First-principles data

| compound | theory | result |
|---|---|---|
| N migration along the Si⁰-Si²⁺-O path at the Si(001)/SiO$_{2}$ interface under +2.0% strain (model B, entry 35, Si-Si bond length 2.42 Å, Si-O-Si bond angle 145°) | PET-MAD (a learned potential) | energy change in the hop 4.02 eV; migration barrier 4.58 eV |
| Σ5(310) GB in Cu with interstitial C at site 1 | LDA (VASP, on a learned potential's structure) | segregation energy per defect -0.8 eV; boundary energy 0.406 J/m² |
| Σ5(210) Rh grain boundary with Si at interstitial sites 1 and 2 | LDA (CP2K, on a learned potential's structure) | specific resistance 1.118 fΩ m² |
| Si hopping along O-Si⁴⁺-O at a Si(110)/SiO2 interface, model G (around 19: Si-O-Si 137° and 125°) at -3.0% strain | HSE06 hybrid DFT | formation energy relative to the atom in crystalline Si 3.48 eV; energy change in the hop -0.897 eV; migration barrier 1.46 eV |
| amorphous Ni$_{0.50}$(Si,Ge)0.50 contact on Si$_{0.5}$Ge$_{0.5}$ (sample 3) with In in place of the plane-3 Si atom at site 3 (adjacent to 1 Ni, 1 Ge and 3 Si) | r²SCAN (VASP, relaxed, spin orbit: False) | segregation energy from the bulk -0.913 eV; shift of the electron barrier 0.150 eV; volume added by the dopant 10.6 Å³ |
| P for Si in plane 3 (site 2, with 2 Ge and 2 Si as neighbours) at a contact of amorphous Ti0.50(Si,Ge)0.50 on Si0.5Ge0.5, sample 12 | HSE06+SOC | segregation energy from the bulk -0.675 eV; shift of the electron barrier -0.914 eV |
| Al hopping along Si⁰-Si²⁺-O at a rough Si(001)/SiO2 interface (entry 8: Si-Si 2.30 Å, Si-O-Si 132°) at -1.5% strain with charge +2 | HSE06 hybrid DFT | energy change in the hop -0.528 eV; migration barrier 1.14 eV |
| Pt diffusion via the O–Si⁴⁺–O path at the SiO$_{2}$/Si(001) interface (model A, around site 15, ∠Si–O–Si = 140° and 139°) | HSE06 (VASP, on relaxed structures) | formation energy relative to the atom in crystalline Si 2.89 eV; migration barrier 1.88 eV |
| sulfur hop along the 144° Si(II)–O–Si(III) linkage (no. 28) at the -0.1%-strained Si(110)/SiO$_{2}$ interface (model C) | PET-MAD (a learned potential) | energy change in the hop 0.500 eV; migration barrier 1.13 eV |
| Se-doped a-Ti$_{0.50}$(Si,Ge)0.50/Si$_{0.5}$Ge$_{0.5}$ interface (sample 21, dopant on Si site 2 of the film, next to 4 Ti, 2 Ge and 1 Si) | r²SCAN (VASP, relaxed) | segregation energy from the bulk -3.16 eV; shift of the electron barrier 0.200 eV; volume added by the dopant 3.88 Å³ |
| selenium dopant replacing silicon at site 1 of atomic plane 1 (coordinated by 4 Si) at the interface between silicon and amorphous Ti$_{0.33}$Si$_{0.67}$, sample 3 | r²SCAN (VASP, relaxed) | segregation energy from the bulk -0.96 eV; shift of the electron barrier -0.444 eV; volume added by the dopant 6.36 Å³ |
| interfacial C migration in Si(110)/SiO$_{2}$ at ε = +6.0% (model A, O–Si⁴⁺–O path around site 8, θ(Si–O–Si) = 129° and 153°) | PET-MAD (a learned potential) | energy change in the hop -0.821 eV; migration barrier 1.57 eV |